Calculated properties

| crystal | space group | theory | result |
|---|---|---|---|
| rhombohedral BaBiPdNbO₆ | R3 | HSE06 | volume per atom 14 Å³/atom |
| tetragonal Cu₃MoO₃ | P4mm | r2SCAN | formation enthalpy -1.1 eV per atom |